1. KLiBeS2 (space group I-4m2): r2SCAN shifted to the HSE06 gap ordinary index n_o at 589 nm (E ⊥ c) 2.08, n (E ∥ c, λ = 589 nm) 2.03
2. YWO₄Br (space group C2/m): r2SCAN shifted to the HSE06 gap refractive index n_b at 589 nm 1.91, 589 nm refractive index for polarization 3° off the c-axis 2.02, n (λ = 589 nm, E nearly ⊥ bc) 2.04
3. CeCdBr₆ (space group C2/m): r2SCAN+rVV10 shifted to the HSE06 gap refractive index n_b at 589 nm 2.23, 589 nm refractive index for polarization 53° off the c-axis 2.34, RI at 589 nm (vibration direction 33° from a) 2.40
4. Tl2PbZnF6 (space group R-3): r2SCAN shifted to the HSE06 gap ordinary index n_o at 589 nm (E ⊥ c) 1.86, n (E ∥ c, λ = 589 nm) 1.89
5. Mg₂ZnO₃ (space group P3̄m1): r2SCAN shifted to the HSE06 gap ordinary index n_o at 589 nm (E ⊥ c) 1.81, n (E ∥ c, λ = 589 nm) 1.82
6. RbMgInO₃ (space group Cmcm): r2SCAN shifted to the HSE06 gap n_a(589 nm) 1.84, refractive index n_b at 589 nm 1.83, n (E ∥ c, λ = 589 nm) 1.83
7. NaLiNpS₃ (space group P2₁/m): r2SCAN shifted to the HSE06 gap RI at 589 nm (vibration direction 30° from a) 2.27, 589 nm refractive index for polarization 33° off the c-axis 2.50, refractive index n_b at 589 nm 2.55
8. BiInS2 (space group R3m): r2SCAN shifted to the HSE06 gap + SOC ordinary index n_o at 589 nm (E ⊥ c) 4.11, n (E ∥ c, λ = 589 nm) 3.90
9. C14H9F3N4O (space group P-1): r2SCAN+rVV10 shifted to the HSE06 gap 589 nm refractive index for polarization 33° off the c-axis 1.52, RI at 589 nm (vibration direction 17° from a) 1.89, real part of the refractive index at 589 nm with the electric field 26° off the b axis 2.23
10. HgCoPuO₆ (space group P3̄1c): r2SCAN+U shifted to the HSE06 gap ordinary index n_o at 589 nm (E ⊥ c) 3.00, n (E ∥ c, λ = 589 nm) 2.71
11. Al₂TiCl₈ (space group P2₁/c): r2SCAN+U+rVV10 shifted to the HSE06 gap refractive index n for 589 nm light polarised almost normal to the a–b plane 1.71, refractive index n_b at 589 nm 1.73, RI at 589 nm (vibration direction 4° from a) 1.75
12. C₂₂H₁₂Cl₂ (space group P2₁/c): r2SCAN+rVV10 shifted to the HSE06 gap RI at 589 nm (vibration direction 33° from a) 1.44, 589 nm refractive index for polarization 41° off the c-axis 2.48, refractive index n_b at 589 nm 2.61